Simulation summary

1. InGaSeTe (space group P-3m1, No. 164): rVV10 computed energy band gap 0.00 eV